First-principles data

## Σ49 (9-14)[11-2] symmetric tilt grain boundary in fcc Al
r²SCAN results
radius of the largest interstitial hole, to the nearest nucleus: 2.40 Å